DFT results

| compound | case | functional | result |
|---|---|---|---|
| first transition state in the aqueous cleavage of the Si-Si bond of SiF2-Si on an edge of a ten-atom cage cut from silicon and capped with H, as on a (100) face (a cluster model of silicon) by water | 3 further explicit waters, in pure water, associative path; at this point: Si-O forms and H transfer | ωB97M-V/SMD//B3LYP-D4 | WBI(Si–Si_leaving) 0.90; IAO net charge q(Si) of the central atom 1.23 e; q<sub>IAO</sub>(leaving Si) -0.03 e; Wiberg bond index (WBI) for the incipient Si–O bond 0.47 |
| first intermediate in the aqueous cleavage of the Si-Si bond of SiH2(SiH3)-SiH3 (a cluster model of silicon) by F⁻ | 1 further explicit water, etchant at 1 mol/L, associative path; at this point: adduct | ωB97M-V/SMD//B3LYP-D4 | WBI(Si–Si_leaving) 0.98; IAO net charge q(Si) of the central atom 0.41 e; q<sub>IAO</sub>(leaving Si) 0.35 e; Wiberg bond index of the newly formed Si–F bond 0.26 |
| first transition state in the aqueous cleavage of the Si-Si bond of Si(SiH3)(OH)2-SiH3 (a cluster model of silicon) by F⁻ with NH4⁺ | 3 further explicit waters, etchant at 1 mol/L, its parts already together, associative path; at this point: Si-F forms | ωB97M-V/SMD//B3LYP-D4 | WBI(Si–Si_leaving) 0.93; IAO net charge q(Si) of the central atom 1.08 e; q<sub>IAO</sub>(leaving Si) 0.33 e; Wiberg bond index (WBI) for the incipient Si–F bond 0.12 |
| first transition state in the aqueous oxidation of the Si-Si bond of SiH(GeH3)(SiH3)-SiH3 (a cluster model of SiGe) by H2O2 | 3 further explicit waters, etchant at 1 mol/L, multistep oxidation; at this point: Si-O forms and 2 H transfers | ωB97M-V/SMD//B3LYP-D4 | WBI(Si–Si_leaving) 0.96; IAO net charge q(Si) of the central atom 0.04 e; q<sub>IAO</sub>(leaving Si) 0.51 e |
| first transition state in the aqueous cleavage of the Si-Si bond of SiH(SiH3)2-SiH3 (a cluster model of silicon) by HO2⁻ (keeping its O-O bond) | 3 further explicit waters, etchant at 1 mol/L, associative path; at this point: Si-O forms | ωB97M-V/SMD//B3LYP-D4 | WBI(Si–Si_leaving) 0.98; IAO net charge q(Si) of the central atom 0.12 e; q<sub>IAO</sub>(leaving Si) 0.40 e; Wiberg bond index (WBI) for the incipient Si–O bond 0.17 |
| the second transition state in the aqueous cleavage of the Si-Si bond of Si(OH)3-SiH3 (a cluster model of silicon) by HF2⁻ | 6 further explicit waters, etchant at 1 mol/L, associative path; at this point: Si-Si breaks and 2 H transfers | ωB97M-V/SMD//B3LYP-D4 | WBI(Si–Si_leaving) 0.23; IAO net charge q(Si) of the central atom 1.91 e; q<sub>IAO</sub>(leaving Si) -0.26 e |
| first transition state in the aqueous cleavage of the Si-Si bond of Si(OH)2-Si on an edge of a ten-atom cage cut from silicon and capped with H, as on a (100) face (a cluster model of silicon) by HF2⁻ | 3 further explicit waters, etchant at 1 mol/L, associative path; at this point: Si-F forms and H transfer | ωB97M-V/SMD//B3LYP-D4 | WBI(Si–Si_leaving) 0.83; IAO net charge q(Si) of the central atom 1.18 e; q<sub>IAO</sub>(leaving Si) -0.07 e; Wiberg bond index (WBI) for the incipient Si–F bond 0.20 |
| first transition state in the aqueous cleavage of the Si-Si bond of Si(SiH3)F2-SiH3 (a cluster model of silicon) by HF2⁻ with NH4⁺ | 3 further explicit waters, etchant at 1 mol/L, its parts already together, associative path; at this point: Si-F forms | ωB97M-V/SMD//B3LYP-D4 | WBI(Si–Si_leaving) 0.94; IAO net charge q(Si) of the central atom 1.16 e; q<sub>IAO</sub>(leaving Si) 0.36 e; Wiberg bond index (WBI) for the incipient Si–F bond 0.18 |
| first transition state in the aqueous cleavage of the Si-Si bond of SiH(OH)-SiH2 in the ring SiH(OH)(SiH2)4 (a cluster model of amorphous silicon) by HF2⁻ | 3 further explicit waters, etchant at 1 mol/L, associative path; at this point: Si-F forms | ωB97M-V/SMD//B3LYP-D4 | WBI(Si–Si_leaving) 0.93; IAO net charge q(Si) of the central atom 0.83 e; q<sub>IAO</sub>(leaving Si) 0.14 e; Wiberg bond index (WBI) for the incipient Si–F bond 0.20 |
| first intermediate in the aqueous oxidation of the Si-Si bond of Si(OH)3-SiH2OH (a cluster model of silicon) by HO2⁻ | 3 further explicit waters, etchant at 1 mol/L, multistep oxidation; at this point: with the bond whole | ωB97M-V/SMD//B3LYP-D4 | WBI(Si–Si_leaving) 0.85; IAO net charge q(Si) of the central atom 1.46 e; q<sub>IAO</sub>(leaving Si) 0.75 e |
| the first transition state in the aqueous cleavage of the Si-Si bond of SiH(SiH3)2-SiH3 (a cluster model of silicon) by F⁻ with NH4⁺ | 3 further explicit waters, etchant at 1 mol/L, its parts already together, associative path; at this point: Si-F forms | ωB97M-V/SMD//B3LYP-D4 | WBI(Si–Si_leaving) 0.98; IAO net charge q(Si) of the central atom 0.24 e; q<sub>IAO</sub>(leaving Si) 0.37 e; Wiberg bond index (WBI) for the incipient Si–F bond 0.16 |
| first transition state in the aqueous cleavage of the Si-Si bond of SiH2(OH)-SiH3 (a cluster model of silicon) by HF2⁻ | 3 further explicit waters, etchant at 1 mol/L, associative path; at this point: Si-F forms | ωB97M-V/SMD//B3LYP-D4 | WBI(Si–Si_leaving) 0.96; IAO net charge q(Si) of the central atom 0.89 e; q<sub>IAO</sub>(leaving Si) 0.35 e; Wiberg bond index (WBI) for the incipient Si–F bond 0.16 |